Relaxed structures from a DFT study of Ga on Si's site near the interface of amorphous SiO2 on amorphous InGaZnO4

They can include metastable forms and reference structures, such as a clean host or a free molecule. Learned potentials proposed many of the starting structures, and made any amorphous part.

A periodic cell (Ga21In20O150Si34Zn20, charge +3), relaxed in r2SCAN:
245
Lattice="11 0 0 0 11 0 0 0 26.3236" pbc="T T T"
O 6.889 4.535 0.029
Si 9.307 10.089 0.1
O 7.618 9.962 0.156
O 4.7 10.258 0.19
O 6.716 1.887 0.422
O 9.728 0.551 0.546
O 1.55 7.457 0.53
Zn 8.82 2.164 0.64
O 4.644 3.752 0.6
Zn 0.448 5.782 0.577
Ga 6.28 0.147 0.726
O 2.157 2.485 0.749
O 2.03 10.377 0.83
In 5.409 5.799 0.922
O 9.535 6.009 1.004
O 6.609 7.501 1.189
O 9.995 9.035 1.161
In 8.611 7.577 1.878
Ga 0.947 8.754 1.855
Zn 3.034 3.863 1.96
In 1.9 0.994 2.202
O 9.075 3.221 2.231
O 1.087 4.73 2.193
O 6.097 10.799 2.509
Zn 4.641 9.385 2.609
O 4.338 5.416 2.697
O 2.773 8.459 2.82
Ga 10.731 3.618 2.886
O 0.017 7.498 3.073
O 6.048 2.859 3.194
O 0.756 10.24 3.173
O 3.534 10.935 3.312
O 0.486 2.025 3.369
O 3.183 2.544 3.454
Zn 7.889 2.487 3.522
Zn 3.719 7.002 3.733
O 8.194 8.55 3.684
Ga 5.593 4.532 3.789
Zn 0.865 5.926 3.846
O 7.058 5.652 3.946
Zn 7.435 10.29 3.861
In 5.057 1.212 3.986
Ga 2.296 9.819 4.132
O 8.582 0.825 4.275
O 5.191 8.243 4.258
O 10.412 4.544 4.525
In 10.684 0.606 4.677
In 10.012 8.188 4.762
O 2.451 6.165 4.937
Zn 6.878 7.423 4.885
Ga 2.603 2.217 5.174
O 6.201 10.893 5.289
O 1.79 0.574 5.426
In 8.454 4.952 5.386
O 4.817 4.599 5.459
O 7.345 3.16 5.608
O 2.714 9.018 5.708
O 10.576 9.847 5.783
O 4.31 1.89 5.931
O 8.631 6.983 5.874
Zn 5.044 9.317 5.951
O 0.214 7.033 6.117
O 10.136 1.874 6.338
O 1.923 3.56 6.3
Zn 10.921 3.677 6.33
Ga 3.205 4.994 6.274
In 7.94 1.231 6.376
Ga 1.938 7.519 6.473
Ga 5.681 3.512 6.736
O 6.262 7.947 6.921
In 2.079 10.497 7.249
O 9.482 4.785 7.313
O 3.053 6.402 7.435
Ga 10.034 6.651 7.52
O 8.196 10.535 7.546
Zn 10.07 9.841 7.642
O 4.325 10.147 7.569
Ga 4.586 0.968 7.658
O 6.199 1.845 7.651
O 6.625 4.908 7.695
O 4.06 3.922 7.897
Ga 7.545 8.845 7.889
O 1.613 8.645 8.179
O 2.831 1.255 8.271
Zn 10.412 1.676 8.327
Zn 5.685 6.601 8.343
O 9.245 8.146 8.33
Ga 2.45 3.05 8.419
O 0.372 0.017 8.456
O 8.552 2.211 8.523
Ga 8.008 4.027 8.605
O 0.608 3.253 8.731
O 0.385 6.176 8.785
In 2.323 6.959 9.377
Ga 6.907 1.425 9.464
O 4.397 7.621 9.463
Ga 10.804 4.672 9.635
O 6.89 9.064 9.617
O 5.139 0.673 9.725
Zn 4.904 4.137 9.805
In 4.811 9.588 9.773
Zn 0.982 9.62 9.916
O 6.675 3.268 9.958
O 8.967 4.897 9.954
O 3.201 3.062 10.226
O 6.276 6.069 10.431
O 3.496 5.585 10.569
O 2.854 10.111 10.693
In 3.159 1.122 10.849
O 10.369 10.305 10.757
In 8.497 9.418 10.858
O 7.787 0.687 10.983
O 1.404 8.021 11.065
Ga 7.934 5.875 11.206
O 0.589 4.965 11.284
Ga 4.789 6.734 11.329
O 9.848 2.554 11.36
Zn 2.426 4.272 11.507
O 8.979 7.326 11.641
Ga 10.606 0.894 11.703
In 7.823 2.778 11.783
O 1.301 1.595 11.88
O 4.751 8.525 12.009
In 0.185 6.895 12.32
O 5.778 2.538 12.399
Zn 10.731 3.797 12.593
O 7.629 4.707 12.605
In 2.69 8.967 12.715
O 7.647 9.447 12.808
O 3.638 1.049 12.949
O 4.568 5.711 13.071
O 9.911 0.072 13.264
Zn 7.926 0.269 13.368
O 2.445 4.16 13.432
O 2.203 6.878 13.367
Si 5.11 1.486 13.483
Ga 5.723 9.183 13.526
O 5.974 0.102 13.582
O 10.374 5.445 13.589
Zn 8.517 7.887 13.642
O 10.409 8.432 13.582
O 1.338 10.236 13.719
In 1.925 1.951 13.912
O 8.216 2.094 13.919
In 5.956 4.228 13.868
Si 3.106 5.616 13.89
O 10.867 2.612 14.101
Si 10.795 9.927 14.077
O 6.637 7.712 14.194
O 4.052 9.231 14.505
O 5.027 2.496 14.726
Si 9.452 2.529 14.922
Si 9.837 5.441 15.122
O 8.799 6.694 15.232
O 9.094 4.031 15.418
O 3.428 5.633 15.473
O 6.355 5.047 15.643
O 10.252 10.047 15.601
Ga 6.991 6.697 15.732
O 2.216 2.088 15.88
O 0.069 5.612 16.126
Si 4.003 9.717 16.087
O 9.643 1.538 16.167
O 5.339 10.605 16.263
O 2.694 10.588 16.445
O 7.845 10.723 16.571
Si 9.438 10.997 16.636
Si 3.577 5.112 17.016
Si 2.467 1.072 17.099
O 4.428 3.754 17.058
O 4.077 8.504 17.133
O 6.553 7.618 17.172
Si 6.452 0.166 17.287
O 6.291 1.777 17.402
O 2.088 4.886 17.62
Si 0.577 5.464 17.648
Si 5.141 7.571 17.941
O 3.764 1.461 17.995
Si 4.971 2.548 17.966
O 4.401 6.138 17.959
O 1.207 1.101 18.093
O 9.978 10.751 18.123
O 0.576 6.955 18.281
O 10.577 4.507 18.493
O 6.302 10.547 18.774
Si 10.925 0.737 18.995
O 10.028 2.046 19.308
O 5.341 3.114 19.437
O 5.544 8.11 19.424
Si 1.1 7.361 19.746
O 2.558 8.074 19.676
Si 10.318 3.558 19.782
Si 5.733 9.64 19.978
O 0.412 0.024 20.345
O 3.098 4.055 20.412
O 0.089 8.4 20.467
O 4.22 9.996 20.453
O 1.246 6.013 20.619
O 0.64 3.481 20.7
Si 4.673 3.883 20.68
O 9.099 4.116 20.72
O 5.247 5.387 20.892
Si 3.254 8.8 20.959
Si 1.743 4.563 21.107
Si 0.55 9.728 21.29
O 6.637 9.788 21.302
O 4.003 7.652 21.84
O 2.07 9.5 21.807
O 4.911 3.041 22.04
Si 4.994 6.408 22.12
Si 8.793 3.958 22.299
O 6.457 6.974 22.478
O 7.498 3.039 22.551
O 10.666 9.955 22.599
O 1.925 4.668 22.706
Si 6.632 10.379 22.828
O 5.976 0.854 22.895
O 8.878 8.055 22.895
Si 6.056 2.45 23.005
O 10.121 3.393 23.032
O 8.525 5.402 23.077
O 8.198 10.602 23.206
Si 7.841 6.885 23.256
O 4.377 5.539 23.377
Si 9.37 9.524 23.409
Si 2.924 5.015 23.909
O 5.927 9.399 23.888
O 5.752 2.903 24.54
Si 10.564 3.395 24.589
O 0.731 2.314 24.846
O 2.97 3.654 24.812
O 2.341 6.288 24.753
O 7.57 6.934 24.874
O 9.749 9.514 24.981
O 2.825 9.049 25.097
O 2.981 0.877 25.179
O 10.883 4.897 25.186
Si 2.243 2.333 25.448
O 9.139 3.136 25.374
In 8.699 5.253 25.615
In 6.15 8.434 25.639
Si 2.744 7.531 25.708
Si 3.12 10.426 25.933
Si 5.942 3.208 26.107
O 4.3 7.25 26.19

A periodic cell (Ga21In20O150Si34Zn20, charge +1), relaxed in r2SCAN:
245
Lattice="11 0 0 0 11 0 0 0 26.3236" pbc="T T T"
O 6.876 4.545 0.046
Si 9.316 10.095 0.109
O 7.62 9.97 0.172
O 4.702 10.285 0.173
O 6.701 1.895 0.413
O 9.745 0.561 0.497
O 1.549 7.466 0.54
Zn 8.824 2.163 0.622
O 4.627 3.762 0.595
Zn 0.447 5.784 0.589
Ga 6.279 0.155 0.736
O 2.137 2.497 0.751
O 2.037 10.401 0.835
In 5.41 5.81 0.946
O 9.544 6.025 1.023
O 6.643 7.49 1.185
O 10.004 9.043 1.172
In 8.642 7.586 1.918
Ga 0.931 8.758 1.882
Zn 3.024 3.878 1.97
In 1.89 1.006 2.215
O 9.084 3.23 2.212
O 1.086 4.741 2.208
O 6.091 10.81 2.514
O 4.337 5.423 2.709
Zn 4.631 9.399 2.655
O 2.728 8.471 2.834
Ga 10.72 3.625 2.895
O 10.982 7.505 3.098
O 6.052 2.869 3.195
O 0.744 10.266 3.173
O 3.523 10.945 3.326
O 0.507 2.052 3.409
O 3.193 2.554 3.45
Zn 7.9 2.488 3.495
Zn 3.698 7.017 3.743
O 8.188 8.553 3.715
Ga 5.597 4.537 3.803
Zn 0.844 5.935 3.871
Zn 7.427 10.299 3.88
In 5.056 1.224 3.994
O 7.059 5.659 3.955
O 5.162 8.258 4.244
Ga 2.274 9.837 4.152
O 8.589 0.831 4.266
O 10.392 4.558 4.531
In 10.674 0.612 4.693
In 9.996 8.186 4.81
O 2.442 6.166 4.941
Zn 6.85 7.428 4.888
Ga 2.589 2.227 5.164
O 6.188 10.922 5.299
O 1.792 0.581 5.429
In 8.437 4.97 5.411
O 4.81 4.613 5.467
O 7.325 3.175 5.624
O 2.7 9.02 5.717
O 10.649 9.835 5.794
O 4.299 1.91 5.931
O 8.635 6.992 5.939
Zn 5.042 9.329 5.952
O 0.216 7.019 6.145
O 10.116 1.888 6.334
O 1.91 3.567 6.289
Zn 10.909 3.681 6.337
Ga 3.191 4.999 6.275
In 7.916 1.24 6.365
Ga 1.928 7.532 6.502
Ga 5.671 3.52 6.744
O 6.236 7.948 6.92
O 9.469 4.775 7.329
In 2.071 10.499 7.255
O 3.035 6.394 7.448
O 8.239 10.491 7.418
Ga 10.019 6.649 7.541
Ga 4.576 0.974 7.648
O 4.304 10.159 7.584
O 6.184 1.852 7.672
O 6.617 4.914 7.704
Zn 10.095 9.836 7.653
Ga 7.544 8.846 7.836
O 4.043 3.919 7.897
O 1.611 8.637 8.19
O 2.83 1.262 8.275
Zn 10.395 1.675 8.318
O 0.382 0.033 8.449
Ga 2.434 3.049 8.424
Zn 5.698 6.622 8.358
O 9.233 8.152 8.387
O 8.527 2.196 8.535
Ga 8.007 4.025 8.604
O 0.596 3.255 8.715
O 0.367 6.174 8.815
In 2.323 6.947 9.396
Ga 6.881 1.461 9.514
O 4.387 7.635 9.47
O 6.892 9.142 9.555
Ga 10.813 4.654 9.668
O 5.134 0.687 9.755
Zn 4.882 4.127 9.792
In 4.811 9.6 9.762
Zn 1 9.622 9.928
O 6.662 3.312 9.967
O 8.972 4.875 9.965
O 3.174 3.059 10.23
O 6.337 6.178 10.419
O 3.56 5.569 10.562
O 2.86 10.108 10.708
O 10.334 10.275 10.702
In 8.543 9.261 10.775
In 3.163 1.123 10.853
O 7.811 0.765 11.022
O 1.425 8.008 11.085
Ga 7.955 5.864 11.212
O 0.656 4.952 11.28
Ga 4.82 6.753 11.325
O 9.885 2.587 11.353
Ga 10.543 0.878 11.623
Zn 2.513 4.274 11.564
O 9.043 7.282 11.633
In 7.856 2.841 11.801
O 1.276 1.483 11.865
O 4.765 8.538 12.004
In 0.231 6.856 12.34
O 5.77 2.54 12.379
Zn 10.919 3.731 12.624
O 7.596 4.744 12.623
In 2.708 8.973 12.711
O 7.642 9.411 12.686
O 3.652 1.03 12.947
O 4.586 5.766 13.086
O 9.918 0.055 13.223
Zn 7.918 0.267 13.161
O 2.218 6.946 13.416
Si 5.128 1.486 13.478
O 2.441 4.244 13.454
Ga 5.74 9.201 13.511
O 5.988 0.096 13.561
O 10.408 5.396 13.573
Zn 8.527 7.891 13.613
O 10.445 8.425 13.564
O 1.337 10.271 13.786
In 1.809 1.52 13.943
O 8.23 2.069 13.873
In 5.924 4.226 13.886
Si 3.119 5.665 13.91
O 10.895 2.53 14.117
Si 10.766 9.922 14.064
O 6.663 7.789 14.252
O 4.047 9.245 14.495
O 5.095 2.466 14.741
Si 9.453 2.489 14.889
Si 9.841 5.408 15.091
O 8.808 6.662 15.187
O 9.108 3.994 15.386
O 3.455 5.681 15.495
O 6.34 5.074 15.641
O 10.21 10.033 15.582
Ga 7.013 6.708 15.733
O 2.231 1.959 15.84
O 0.059 5.594 16.119
Si 4.019 9.67 16.093
O 9.605 1.517 16.159
O 5.326 10.602 16.267
O 2.694 10.488 16.517
O 7.826 10.694 16.618
Si 9.41 10.981 16.633
O 4.368 3.72 17.049
Si 3.594 5.119 17.023
Si 2.477 1.007 17.103
O 4.165 8.431 17.096
Si 6.429 0.161 17.299
O 6.656 7.535 17.255
O 6.279 1.773 17.409
O 2.095 4.929 17.628
Si 0.57 5.46 17.635
O 3.767 1.409 18.006
Si 4.939 2.53 17.952
O 4.447 6.099 17.992
Si 5.213 7.523 17.953
O 1.219 1.072 18.105
O 9.986 10.73 18.109
O 0.523 6.95 18.278
O 10.59 4.483 18.486
O 6.267 10.549 18.79
Si 10.932 0.711 18.987
O 10.037 2.023 19.304
O 5.313 3.106 19.424
O 5.54 8.099 19.445
Si 1.063 7.354 19.736
O 2.518 8.072 19.657
Si 10.326 3.535 19.772
Si 5.708 9.63 19.988
O 3.094 4.069 20.434
O 0.389 10.999 20.35
O 0.054 8.382 20.475
O 4.192 9.981 20.462
O 1.22 6.006 20.608
O 0.642 3.469 20.701
Si 4.671 3.873 20.676
O 9.099 4.09 20.701
O 5.266 5.368 20.896
Si 3.227 8.777 20.945
Si 1.729 4.567 21.112
Si 0.526 9.708 21.297
O 6.609 9.8 21.314
O 3.969 7.617 21.816
O 2.046 9.466 21.808
O 4.912 3.022 22.031
Si 4.982 6.395 22.112
Si 8.789 3.954 22.283
O 7.499 3.024 22.538
O 6.431 6.986 22.483
O 10.657 9.936 22.615
O 1.901 4.693 22.71
Si 6.623 10.375 22.845
O 5.971 0.852 22.933
O 8.854 8.053 22.884
Si 6.056 2.451 23.012
O 10.121 3.413 23.024
O 8.505 5.406 23.019
Si 7.825 6.876 23.245
O 8.193 10.6 23.206
O 4.363 5.525 23.366
Si 9.354 9.512 23.421
Si 2.907 5.026 23.914
O 5.93 9.388 23.902
O 5.75 2.936 24.535
Si 10.541 3.422 24.591
O 0.706 2.33 24.847
O 2.946 3.662 24.809
O 2.353 6.31 24.757
O 7.566 6.912 24.863
O 9.724 9.474 24.99
O 2.824 9.062 25.108
O 2.962 0.893 25.172
O 10.882 4.913 25.192
O 9.105 3.162 25.346
Si 2.216 2.344 25.452
In 8.696 5.262 25.659
Si 2.747 7.547 25.726
In 6.173 8.438 25.659
Si 3.12 10.446 25.938
Si 5.93 3.221 26.111
O 4.302 7.266 26.21

A periodic cell (Ga21In20O150Si34Zn20, charge -1), relaxed in r2SCAN:
245
Lattice="11 0 0 0 11 0 0 0 26.3236" pbc="T T T"
O 6.89 4.541 0.021
Si 9.317 10.07 0.106
O 4.756 10.299 0.06
O 7.624 9.962 0.169
O 9.758 0.549 0.415
O 6.724 1.887 0.402
O 1.549 7.476 0.521
Zn 8.846 2.149 0.622
O 4.645 3.751 0.57
Zn 0.452 5.779 0.597
Ga 6.287 0.152 0.734
O 2.172 2.505 0.73
O 2.108 10.436 0.81
In 5.412 5.796 0.943
O 9.547 6.031 0.987
O 6.652 7.467 1.156
O 9.999 9.041 1.187
In 8.642 7.567 1.92
Ga 0.932 8.713 1.917
Zn 3.003 3.881 1.991
In 1.916 1.002 2.206
O 9.047 3.234 2.194
O 1.067 4.73 2.197
O 6.078 10.773 2.496
O 4.318 5.397 2.687
Zn 4.645 9.367 2.725
O 2.728 8.452 2.833
Ga 10.696 3.608 2.874
O 10.963 7.467 3.085
O 0.753 10.239 3.139
O 6.012 2.836 3.159
O 0.444 2 3.307
O 3.533 10.923 3.325
O 3.145 2.529 3.444
Zn 7.873 2.488 3.501
O 8.172 8.545 3.686
Ga 5.579 4.504 3.793
Zn 3.678 6.989 3.758
O 7.04 5.624 3.912
Zn 0.803 5.903 3.931
Zn 7.424 10.287 3.885
In 5.057 1.197 4.018
O 8.573 0.823 4.244
Ga 2.264 9.843 4.161
O 5.156 8.203 4.266
O 10.377 4.519 4.508
In 10.662 0.61 4.669
In 9.972 8.178 4.797
O 2.438 6.119 4.926
Zn 6.849 7.393 4.9
Ga 2.59 2.206 5.186
O 6.171 10.872 5.283
O 1.779 0.554 5.389
In 8.418 4.931 5.396
O 4.795 4.582 5.453
O 7.307 3.142 5.564
O 2.677 8.995 5.703
O 10.609 9.833 5.762
O 4.291 1.888 5.92
O 8.614 6.95 5.851
Zn 5.051 9.297 5.988
O 0.213 6.986 6.085
O 10.134 1.864 6.309
O 1.893 3.561 6.262
Ga 3.182 4.982 6.287
In 7.957 1.246 6.379
Zn 10.902 3.655 6.362
Ga 1.905 7.527 6.527
Ga 5.653 3.504 6.749
O 6.25 7.931 6.944
O 9.476 4.768 7.287
In 2.041 10.481 7.261
O 3.028 6.386 7.44
O 8.208 10.489 7.445
Ga 10.034 6.615 7.508
O 6.167 1.827 7.619
Zn 10.078 9.819 7.647
O 4.266 10.134 7.576
Ga 4.547 0.948 7.685
O 6.63 4.906 7.654
O 4.031 3.912 7.894
Ga 7.545 8.829 7.894
O 2.78 1.271 8.192
O 1.581 8.61 8.165
O 9.247 8.116 8.272
O 0.356 0.002 8.439
Zn 10.388 1.655 8.356
Zn 5.711 6.603 8.398
O 8.519 2.218 8.45
Ga 2.429 3.04 8.453
Ga 7.982 4.022 8.623
O 0.585 3.254 8.712
O 0.396 6.148 8.759
Ga 6.852 1.456 9.432
In 2.323 6.957 9.409
O 4.382 7.617 9.467
O 6.882 9.087 9.604
O 5.067 0.693 9.682
Ga 10.8 4.671 9.651
In 4.795 9.584 9.796
O 6.646 3.291 9.929
Zn 4.874 4.117 9.859
O 8.967 4.917 9.92
Zn 0.959 9.64 9.982
O 3.167 3.037 10.235
O 6.3 6.096 10.439
O 3.52 5.553 10.579
O 2.85 10.115 10.703
O 10.342 10.341 10.801
O 7.711 0.688 10.861
In 3.148 1.118 10.941
In 8.415 9.584 10.926
O 1.417 7.995 11.078
Ga 7.949 5.842 11.247
O 0.593 4.963 11.283
O 9.794 2.53 11.373
Ga 4.806 6.707 11.373
Zn 2.412 4.262 11.54
O 8.997 7.297 11.643
Ga 10.595 0.905 11.785
In 7.767 2.661 11.833
O 1.291 1.62 11.922
O 4.754 8.515 12
In 0.157 6.899 12.326
O 5.741 2.491 12.383
Zn 10.662 3.796 12.585
O 7.63 4.631 12.591
In 2.706 8.93 12.749
O 7.643 9.485 12.828
O 3.613 1.059 13.005
O 4.581 5.681 13.079
O 9.945 0.075 13.355
O 2.217 6.854 13.377
Si 5.105 1.489 13.53
O 2.463 4.148 13.463
Ga 5.782 9.154 13.524
O 5.932 0.089 13.64
O 10.367 5.441 13.602
Zn 8.51 7.849 13.606
O 10.448 8.419 13.618
Zn 7.916 0.208 13.673
O 1.385 10.212 13.742
Si 3.131 5.604 13.902
In 1.933 1.983 13.979
O 8.227 2.094 14.003
In 5.989 4.168 13.975
O 10.882 2.618 14.11
Si 10.841 9.906 14.097
O 6.596 7.662 14.198
O 4.064 9.188 14.509
O 5.022 2.451 14.791
Si 9.492 2.54 14.955
Si 9.842 5.46 15.139
O 8.812 6.686 15.294
O 9.165 4.03 15.492
O 3.413 5.634 15.495
O 6.326 5.024 15.717
Ga 6.974 6.659 15.699
O 10.34 10.032 15.654
O 2.093 2.023 15.966
O 0.125 5.639 16.107
Si 4.029 9.66 16.078
O 9.706 1.539 16.206
O 5.366 10.549 16.282
O 2.723 10.522 16.467
O 7.884 10.741 16.504
Si 9.487 10.994 16.631
Si 3.615 5.115 17.024
Si 2.47 0.999 17.121
O 4.35 3.704 17.096
O 4.127 8.452 17.135
O 6.642 7.58 17.198
Si 6.487 0.144 17.255
O 6.305 1.749 17.401
Si 0.605 5.498 17.623
O 2.122 4.958 17.674
Si 4.958 2.497 17.936
Si 5.225 7.537 17.918
O 3.79 1.376 18.006
O 4.468 6.108 17.98
O 1.274 0.941 18.213
O 9.944 10.743 18.155
O 0.553 6.986 18.283
O 10.605 4.536 18.483
O 6.401 10.519 18.755
Si 10.923 0.698 19.024
O 10.074 2.055 19.284
O 5.351 3.059 19.422
O 5.572 8.092 19.428
O 2.569 8.131 19.627
Si 10.343 3.569 19.746
Si 1.135 7.378 19.721
Si 5.795 9.62 19.943
O 0.276 0.015 20.44
O 3.114 3.985 20.44
O 4.288 10.015 20.432
O 0.127 8.376 20.506
O 1.345 6.028 20.579
O 0.645 3.512 20.695
Si 4.698 3.835 20.657
O 9.113 4.102 20.691
O 5.243 5.353 20.863
Si 3.296 8.829 20.902
Si 1.772 4.569 21.091
Si 0.57 9.711 21.327
O 6.693 9.787 21.276
O 4.004 7.648 21.784
O 2.126 9.55 21.758
O 4.962 3.009 22.027
Si 4.993 6.401 22.067
Si 8.819 3.949 22.272
O 6.461 6.956 22.416
O 7.543 3.003 22.53
O 1.923 4.706 22.692
O 10.766 9.839 22.702
Si 6.706 10.355 22.806
O 6.039 0.827 22.915
O 8.876 8.025 22.857
Si 6.101 2.427 23.002
O 10.152 3.414 23.014
O 8.52 5.391 23.02
Si 7.829 6.864 23.222
O 8.281 10.587 23.157
O 4.378 5.55 23.338
Si 9.4 9.463 23.425
Si 2.926 5.05 23.895
O 6.029 9.346 23.852
O 5.785 2.909 24.522
Si 10.568 3.429 24.584
O 2.366 6.335 24.73
O 0.74 2.345 24.829
O 2.973 3.687 24.789
O 7.553 6.902 24.832
O 9.701 9.393 25.004
O 2.994 0.916 25.125
O 2.838 9.075 25.084
O 10.904 4.922 25.175
O 9.137 3.159 25.341
Si 2.252 2.363 25.436
In 8.703 5.26 25.633
Si 2.753 7.564 25.715
In 6.176 8.444 25.651
Si 3.158 10.469 25.899
Si 5.952 3.211 26.1
O 4.305 7.269 26.202

A periodic cell (Ga21In20O150Si34Zn20, net moment 1 μB), relaxed in r2SCAN:
245
Lattice="11 0 0 0 11 0 0 0 26.3236" pbc="T T T"
O 6.878 4.549 0.04
Si 9.318 10.088 0.099
O 4.73 10.297 0.107
O 7.623 9.971 0.157
O 9.75 0.562 0.444
O 6.708 1.896 0.401
O 1.546 7.478 0.529
Zn 8.831 2.16 0.627
O 4.628 3.765 0.583
Zn 0.448 5.789 0.597
Ga 6.283 0.158 0.731
O 2.153 2.503 0.741
O 2.073 10.423 0.822
In 5.408 5.81 0.952
O 9.545 6.037 1.007
O 6.644 7.487 1.173
O 10.001 9.049 1.173
In 8.642 7.586 1.92
Ga 0.932 8.742 1.901
Zn 3.009 3.885 1.983
In 1.906 1.008 2.212
O 9.06 3.243 2.2
O 1.076 4.742 2.201
O 6.085 10.793 2.499
O 4.322 5.413 2.699
Zn 4.641 9.386 2.694
O 2.727 8.467 2.833
Ga 10.705 3.624 2.88
O 10.971 7.494 3.089
O 6.026 2.855 3.17
O 0.749 10.258 3.155
O 0.469 2.03 3.346
O 3.53 10.938 3.323
O 3.165 2.545 3.447
Zn 7.883 2.499 3.501
O 8.18 8.557 3.696
Ga 5.586 4.523 3.796
Zn 3.684 7.008 3.752
O 7.046 5.645 3.923
Zn 0.823 5.927 3.902
Zn 7.427 10.3 3.88
In 5.057 1.214 4.008
O 8.579 0.835 4.248
Ga 2.269 9.847 4.157
O 5.157 8.232 4.251
O 10.386 4.549 4.513
In 10.666 0.619 4.676
In 9.984 8.19 4.803
O 2.439 6.148 4.936
Zn 6.85 7.415 4.886
Ga 2.592 2.221 5.177
O 6.178 10.899 5.287
O 1.786 0.573 5.404
In 8.427 4.958 5.396
O 4.802 4.6 5.459
O 7.318 3.166 5.58
O 2.687 9.014 5.71
O 10.613 9.847 5.778
O 4.294 1.903 5.926
O 8.622 6.975 5.88
Zn 5.045 9.321 5.965
O 0.217 7.011 6.114
O 10.129 1.891 6.305
O 1.906 3.57 6.279
Zn 10.908 3.68 6.34
Ga 3.188 4.997 6.28
In 7.948 1.253 6.369
Ga 1.917 7.538 6.524
Ga 5.668 3.518 6.744
O 6.239 7.944 6.921
O 9.476 4.781 7.302
In 2.055 10.501 7.256
O 3.032 6.391 7.448
Ga 10.03 6.637 7.523
O 8.212 10.507 7.452
O 6.184 1.849 7.634
O 4.281 10.156 7.575
Ga 4.567 0.973 7.67
O 6.634 4.92 7.664
Zn 10.081 9.842 7.658
O 4.046 3.921 7.901
Ga 7.545 8.84 7.852
O 2.81 1.277 8.244
O 1.608 8.627 8.182
Zn 10.405 1.677 8.318
O 9.239 8.139 8.307
O 0.376 0.027 8.432
Ga 2.434 3.057 8.439
Zn 5.709 6.619 8.365
O 8.532 2.214 8.478
Ga 8.005 4.031 8.6
O 0.595 3.267 8.714
O 0.38 6.169 8.793
In 2.321 6.949 9.408
Ga 6.89 1.453 9.459
O 4.383 7.634 9.468
O 6.867 9.097 9.562
O 5.108 0.702 9.699
Ga 10.812 4.667 9.669
Zn 4.883 4.12 9.825
In 4.794 9.607 9.756
O 6.668 3.307 9.927
O 8.973 4.907 9.938
Zn 0.982 9.631 9.947
O 3.163 3.067 10.24
O 6.321 6.139 10.413
O 3.552 5.571 10.588
O 2.862 10.124 10.714
O 10.324 10.29 10.728
O 7.771 0.704 10.931
In 3.158 1.136 10.885
In 8.434 9.475 10.853
O 1.441 8.008 11.094
Ga 7.957 5.872 11.211
O 9.834 2.587 11.346
O 0.643 4.971 11.283
Ga 4.819 6.766 11.313
Ga 10.525 0.894 11.639
Zn 2.481 4.279 11.584
O 9.018 7.307 11.631
In 7.804 2.76 11.785
O 1.254 1.525 11.869
O 4.759 8.532 12.013
O 5.733 2.499 12.309
In 0.194 6.889 12.323
Zn 10.834 3.752 12.602
O 7.575 4.707 12.596
In 2.709 8.979 12.728
O 7.595 9.427 12.746
O 3.616 1.067 12.969
O 4.603 5.769 13.11
O 9.923 0.079 13.254
Zn 7.891 0.254 13.344
O 2.224 6.95 13.44
Si 5.107 1.512 13.483
O 2.462 4.252 13.482
Ga 5.767 9.19 13.518
O 5.936 0.113 13.598
O 10.371 5.428 13.572
Zn 8.513 7.873 13.575
O 10.463 8.435 13.588
In 5.885 4.191 13.801
O 1.353 10.293 13.79
In 1.781 1.569 13.947
O 8.208 2.102 13.897
Si 3.128 5.677 13.922
O 10.873 2.589 14.138
Si 10.783 9.936 14.061
O 6.591 7.743 14.314
O 4.044 9.266 14.501
O 5.091 2.504 14.735
Si 9.432 2.523 14.896
Si 9.839 5.435 15.096
O 8.819 6.684 15.256
O 9.076 4.033 15.409
O 3.517 5.699 15.512
O 6.63 4.923 15.644
O 10.252 10.062 15.596
Ga 7.041 6.753 15.751
O 2.174 1.969 15.858
O 0.084 5.58 16.103
Si 4.045 9.693 16.086
O 9.588 1.55 16.173
O 5.349 10.627 16.277
Si 9.438 0.005 16.629
O 2.734 10.505 16.565
O 7.854 10.685 16.625
O 4.513 3.817 17.031
Si 3.575 5.121 17.036
Si 2.49 1.036 17.106
O 4.236 8.442 17.073
Si 6.459 0.178 17.295
O 6.334 1.791 17.412
O 6.634 7.299 17.37
O 2.082 4.814 17.593
Si 0.586 5.433 17.614
Si 5 2.571 17.924
O 3.793 1.499 17.968
Si 5.176 7.497 17.996
O 4.299 6.138 18.07
O 10.013 10.755 18.108
O 1.275 1.073 18.17
O 0.621 6.932 18.243
O 10.576 4.513 18.491
O 6.287 10.565 18.789
Si 10.955 0.725 18.998
O 10.055 2.039 19.304
O 5.356 3.128 19.413
O 5.524 8.125 19.462
O 2.564 8.121 19.64
Si 1.131 7.361 19.704
Si 10.324 3.552 19.77
Si 5.725 9.655 19.989
O 0.361 0.003 20.374
O 3.104 4.009 20.427
O 0.097 8.371 20.441
O 4.22 10.023 20.491
O 1.311 6.02 20.58
O 0.639 3.502 20.7
Si 4.686 3.865 20.667
O 9.096 4.095 20.703
O 5.235 5.379 20.883
Si 3.254 8.81 20.947
Si 1.758 4.567 21.099
Si 0.535 9.696 21.288
O 6.645 9.812 21.303
O 3.978 7.639 21.82
O 2.059 9.483 21.8
O 4.944 3.02 22.021
Si 4.98 6.405 22.106
Si 8.8 3.952 22.287
O 7.521 3.009 22.542
O 6.441 6.974 22.453
O 10.675 9.886 22.616
O 1.92 4.706 22.696
Si 6.65 10.371 22.84
O 5.99 0.845 22.939
O 8.852 8.04 22.871
Si 6.074 2.445 23.014
O 10.136 3.418 23.022
O 8.504 5.399 23.023
Si 7.819 6.87 23.242
O 8.221 10.597 23.2
O 4.372 5.538 23.364
Si 9.364 9.49 23.42
Si 2.913 5.042 23.91
O 5.961 9.363 23.876
O 5.759 2.938 24.529
Si 10.551 3.429 24.594
O 2.353 6.329 24.741
O 0.718 2.339 24.84
O 2.952 3.677 24.799
O 7.554 6.909 24.854
O 9.726 9.441 24.988
O 2.975 0.908 25.145
O 2.829 9.073 25.093
O 10.891 4.92 25.187
O 9.116 3.165 25.345
Si 2.229 2.355 25.446
In 8.696 5.263 25.657
Si 2.746 7.561 25.72
In 6.165 8.447 25.66
Si 3.138 10.462 25.917
Si 5.934 3.223 26.109
O 4.299 7.269 26.205
